sodium pyrosilicate [#148] | PBEsol | calculated density 2.77 g/cm^3
Pd6BeTl2 [Fm-3m] | r2SCAN | calculated density 12.27 g/cm^3 | energy above the convex hull of competing phases 35 meV atom⁻¹
CaPd2Zn3 [P6/mmm] | r2SCAN | calculated density 7.19 g/cm^3 | energy above the convex hull of competing phases -38 meV atom⁻¹ | cohesive energy per atom 3.05 eV/atom | D(E_F) 0.39 per eV per atom
MnBi2 [#140] | r2SCAN | calculated density 10.37 g/cm^3 | energy above the convex hull of competing phases 123 meV atom⁻¹ | cohesive energy per atom 2.50 eV/atom | D(E_F) 0.46 per eV per atom